Computed values

At the r2SCAN+D3(BJ) level, AlGa4P2As3 [Cm] (remark: doubtful: it includes the strain energy of another functional's geometry) shows a formation enthalpy of -0.50 eV per atom.

When Rb2TiCl6 (Fm-3m) is measured, the formation enthalpy is -2.035 eV/atom. According to HSE06, vacancy-ordered double perovskite rubidium hexachlorotitanate has a formation enthalpy of -1.95 eV per atom.

At the r2SCAN+rVV10 level, Mn3FeB3C [Pm] shows a formation enthalpy of -0.26 eV per atom.

At the rVV10 level, a sheet of VSe5 [Cmcm] (1 layer) shows a formation enthalpy of -0.20 eV per atom.

According to PBEsol, Fe2CoGe [F-43m] has a formation enthalpy of -0.21 eV per atom.

According to PET-OMAD-S (machine-learned potential), LiAgAl2Se4 [I-4] has a formation enthalpy of -0.81 eV per atom.

At the r2SCAN level, MgAlGaO4 [Cm] shows a formation enthalpy of -2.80 eV per atom.

At the MS0 level, ZrTi3N4H4 [I4mm] (remark: doubtful: it includes the strain energy of another functional's geometry) shows a formation enthalpy of -0.81 eV per atom.

Measurements on ZnP2 (tetragonal, P41212) find a formation enthalpy of -101.7 kJ/mol, or -0.3513 eV/atom (298 K). At the r2SCAN+D3(BJ) level, beta-ZnP2 [P21/c] shows a formation enthalpy of -0.31 eV per atom.

At the HSE06 level, Cu2ZnSiSe4 [P1] shows a formation enthalpy of -0.55 eV per atom.

At the HSE06 level, ScRu2P2 [I4/mmm] (remark: doubtful: it includes the strain energy of another functional's geometry) shows a formation enthalpy of -1.18 eV per atom.

At the optB88-vdW level, La2Ir2Al2Ga [C2/m] shows a formation enthalpy of -0.75 eV per atom.